Simulation summary

ruthenium silicide RuSi (Pm-3m), free-standing (100) slab, 0.44 nm thick,, 3 atomic layers, both faces Si-terminated, 300 K, current along [010] by PBEsol + non-self-consistent spin-orbit coupling on rescaled r2SCAN geometries (remark: not checked against measurements) → ballistic conductance per width 5.12 G₀/nm, ballistic conductance per cross-sectional area 0.908 ×10¹⁵ S/m², ratio to the bulk's ballistic conductance per area 2.07, ratio to the bulk's conductivity (at the same constant relaxation time) 1.27
W (Im-3m), free-standing (100) slab, 0.48 nm thick,, 3 atomic layers, 300 K, current along [001] by r²SCAN (remark: not checked against measurements; magnetic here, unlike the bulk, perhaps spuriously; functionals differ widely on its moments) → ballistic conductance per width 7.97 G₀/nm, ballistic conductance per cross-sectional area 1.30 ×10¹⁵ S/m², ratio to the bulk's ballistic conductance per area 1.48, ratio to the bulk's conductivity (at the same constant relaxation time) 1.11, share of the ballistic conductance in the majority spin channel 72 %
Al3Sc (Pm-3m), free-standing 4.01 nm thick (111) film, 17 atomic layers, 300 K, current along [1-21] by RPBE on rescaled r2SCAN geometries (remark: not checked against measurements) → ballistic conductance per width (Fermi level shifted by -0.2 eV) 22.0 G₀/nm, ballistic conductance per width (Fermi level shifted by -0.1 eV) 21.2 G₀/nm, ballistic conductance per width (Fermi level shifted by +0.1 eV) 19.3 G₀/nm, ballistic conductance per width (Fermi level shifted by +0.2 eV) 19.4 G₀/nm
titanium nitride TiN (Fm-3m), free-standing (100) slab, 0.64 nm thick,, 3 atomic layers, 300 K, current along [011] by RPBE on rescaled r2SCAN geometries (remark: not checked against measurements) → ballistic conductance per width (Fermi level shifted by -0.2 eV) 8.96 G₀/nm, ballistic conductance per width (Fermi level shifted by -0.1 eV) 9.42 G₀/nm, ballistic conductance per width (Fermi level shifted by +0.1 eV) 9.92 G₀/nm, ballistic conductance per width (Fermi level shifted by +0.2 eV) 10.2 G₀/nm
Ni-Al compound NiAl (Pm-3m), free-standing (100) slab, 0.72 nm thick,, 5 atomic layers, both faces Al-terminated, with 6.1 Cl atoms/nm² adsorbed in an ordered layer on the top face, 300 K, current along [010] by PBEsol on rescaled r2SCAN geometries (remark: not checked against measurements) → ballistic conductance per width 7.47 G₀/nm, ballistic conductance per cross-sectional area 0.809 ×10¹⁵ S/m², ratio to the bulk's ballistic conductance per area 0.813, ratio to the bulk's conductivity (at the same constant relaxation time) 0.870
Ir-Al compound IrAl (Pm-3m), free-standing (111) slab, 1.82 nm thick,, 21 atomic layers, both faces Al-terminated, 300 K, current along [10-1] by r²SCAN (remark: not checked against measurements) → ballistic conductance per width 8.85 G₀/nm, ballistic conductance per cross-sectional area 0.378 ×10¹⁵ S/m², ratio to the bulk's ballistic conductance per area 1.23, ratio to the bulk's conductivity (at the same constant relaxation time) 1.01
Mo (Im-3m), free-standing 0.67 nm thick (110) film, 3 atomic layers, with 7.1 Cl atoms/nm² adsorbed in an ordered layer on the top face, 300 K, current along [1-1-1] by RPBE on rescaled r2SCAN geometries (remark: not checked against measurements; the adsorbed atoms are so close that they probably repel and overlap) → ballistic conductance per width (Fermi level shifted by -0.2 eV) 10.5 G₀/nm, ballistic conductance per width (Fermi level shifted by -0.1 eV) 10.1 G₀/nm, ballistic conductance per width (Fermi level shifted by +0.1 eV) 9.92 G₀/nm, ballistic conductance per width (Fermi level shifted by +0.2 eV) 10.2 G₀/nm
Ru-Al compound RuAl (Pm-3m), free-standing (100) slab, 0.75 nm thick,, 5 atomic layers, both faces Al-terminated, with 5.6 F atoms/nm² adsorbed in an ordered layer on the top face, 300 K, current along [011] by r²SCAN (remark: not checked against measurements) → ballistic conductance per width (Fermi level shifted by -0.2 eV) 8.05 G₀/nm, ballistic conductance per width (Fermi level shifted by -0.1 eV) 7.36 G₀/nm, ballistic conductance per width (Fermi level shifted by +0.1 eV) 5.21 G₀/nm, ballistic conductance per width (Fermi level shifted by +0.2 eV) 5.30 G₀/nm